Computed values

Within HSE06, O vacancy in the vicinity of the a-Al2O3/a-ZrO2 interface (1.1 Å into the amorphous Al2O3 from interface 2, at a site bonded to 2 Al + 1 Zr) (remark: one site in one model; a lower structure may be missing; this method missed its lab check) is found to have an E_t − E_v (+2/0), a-ZrO2 of 3.95 eV, a trap depth below the conduction band of amorphous ZrO2, +2/0 transition of 1.12 eV, an E_t − E_v (+2/0), a-Al2O3 of 3.59 eV and a trap depth below the conduction band of amorphous Al2O3, +2/0 transition of 1.85 eV.